Calculated properties

crystal; symmetry; system; method; remark; result
ordered SnS1.5Te0.5; #156; Sb_Te, site fraction 1/4; TM; doubtful: it includes the strain energy of another functional's geometry; substitution energy 0.48 eV
Na2PdH6(111) surface; #225; t_film = 8.3 Å; r2SCAN+rVV10; -; valence band maximum below the vacuum level 5.92 eV
ordered SnS0.5Se1.5; #166; -; r2SCAN+rVV10; -; computed smallest direct gap 0.862 eV
Ag2TeI4(101) surface; #87; t_film = 11.0 Å; r2SCAN+rVV10; -; computed smallest direct gap 1.897 eV
half-Heusler TiRhSb(110) surface; -; t_film = 4.3 Å; PBEsol; -; electron affinity (EA) 4.16 eV
indium vanadate-V; -; As_O (2-fold site), site fraction 1/16; HSE06; -; "computed maximum gap around the Fermi energy 1.997 eV; computed HOMO-LUMO energy gap ΔEHL 1.997 eV; total magnetic moment per cell 1 Bohr magnetons; max. atomic spin moment ms 0.842 Bohr magnetons"
Be3ZnTe4; #215; -; r2SCAN; -; a 5.775 Å
hollandite KCr4O8; -; Fe_Cr, 25% Fe substitution; r2SCAN; doubtful: the run may have ended in a false, metastable or unconverged electronic or spin state; "mean dopant-site bond length (CN = 6) 1.889 Å; relative change in volume per atom -1.503 %"